DFT results

When AcGaN (R-3m) is calculated with r2SCAN meta-GGA, the calculated electronic band gap is 0.00 eV.
When (HNO3)(XeF2) (Pnma, orthorhombic) is calculated with HSE06 hybrid DFT, the calculated electronic band gap is 4.72 eV.